Simulation summary

When Ba2In2O5 (No. 121) is calculated with SevenNet-l3i5 (machine-learned potential), the C44 is 35.34 GPa, the ν (Hill average) is 0.345, the speed of sound (longitudinal, polycrystalline) is 4.587 km/s, the aggregate shear-wave velocity VS is 2.231 km/s and the Debye temperature from elastic constants is 284.0 K.
We ran PET-OMat-S (machine-learned potential) on Mg4Zn3CdIn4 (No. 215) and found that its aggregate shear-wave velocity VS is 1.862 km/s and its Debye temperature from elastic constants is 217.3 K.
We ran N12 on PbSn4SeTe4 (No. 107) (remark: doubtful: the gap is so narrow that the bands may be inverted) and found that its conduction-band effective mass is 0.19 m_e.
When α-Ga2O3 (R-3c) (-2.4% biaxial strain in the (10-10) plane) is calculated with r²SCAN, the ΔE vs. the undeformed cell is 14.27 meV per atom and the average in-plane normal stress (+ tensile, − compressive) is -10.06 GPa.
We ran r²SCAN on Zr2MoTiSi4 (No. 6) and found that its density is 5.694 g/cm^3, its mean distance to the closest neighbouring atom is 2.526 Å, its a-axis lattice constant is 5.133 Å, its cell length b is 3.726 Å, its lattice constant c is 6.692 Å and its conventional unit cell angle β is 92.06 degrees.
We ran GGA-PBEsol on PbBiO2F (No. 11) (+1.5% strain along [001], no Poisson relaxation) and found that its ΔE vs. the undeformed cell is 0.918 meV per atom and its σ (uniaxial, tension positive) is 1.018 GPa.
We ran vdW-DF3-opt1 on Pd5Ag (No. 123) and found that its mean atomic volume is 15.1 Å³/atom.
When Cd3Zn2Se2Te3 (No. 160) (biaxially strained by -0.75% in the (0001) plane) is calculated with PET-OMat-S (machine-learned potential), the mean atomic volume is 30.7 Å³/atom.
We ran r²SCAN on Zn2GeSiN4 (No. 82) (biaxially strained by -2% in the (001) plane) and found that its ΔE vs. the undeformed cell is 7.517 meV per atom and its average in-plane normal stress (+ tensile, − compressive) is -5.631 GPa.
When In3AlP2Sb2 (Pmm2) is calculated with r²SCAN, the conduction-band effective mass is 0.06 m_e.
When SnHf4O9 (No. 5) is calculated with AK13, the calculated energy gap is 4.59 eV.
When TiV3C4 (No. 221) is calculated with r²SCAN-L, the formation energy is -0.67 eV per atom.